Ti₂Co₂In (P4/mbm, #127) / MACE-MPA-0 (machine-learned potential) / VRH shear modulus G 45.57 GPa / aggregate Young's modulus Y (VRH) 122.3 GPa / stiffness matrix element C11 186.0 GPa / stiffness matrix element C12 122.1 GPa / stiffness matrix element C13 87.90 GPa / stiffness matrix element C33 197.2 GPa
Al₅PAs₃Sb (C222, #21), C2 order with 40% unlike pairs / MACE-MPA-0 (machine-learned potential) / VRH shear modulus G 34.23 GPa / aggregate Young's modulus Y (VRH) 89.49 GPa / highest Gamma-point phonon wavenumber of the calculated cell 381.7 cm⁻¹ / Poisson's ratio (Voigt–Reuss–Hill average) 0.307 / empirically estimated Vickers hardness 5.169 GPa / speed of sound (longitudinal, polycrystalline) 5.869 km s⁻¹